compound	system	method	remark	transition-state energy relative to the gas-phase reactant [eV]
reaction Ru(dmbd)(CO)3* → Ru(CO)3* + dmbd* on Ru(0001) precovered with 0.6 dmbd per nm²	1.59 nm² cell, dmbd: 2,3-dimethylbutadiene	r2SCAN+rVV10//rev-vdW-DF2	the same calculation in rev-vdW-DF2 missed its lab check on clean surfaces' barriers; DFT didn't follow the whole path	-2.85